{"formula": "C5H11MnNO6", "sg": "Cc, No. 9", "xc": "r²SCAN+U+rVV10 and HSE06", "frequency of the most intense IR-active phonon [cm^-1]": 3008, "highest infrared intensity among the vibrational modes [km/mol]": 1545, "IR intensity summed over all modes [km/mol]": 10240, "highest polar longitudinal optical phonon frequency [cm^-1]": 3168}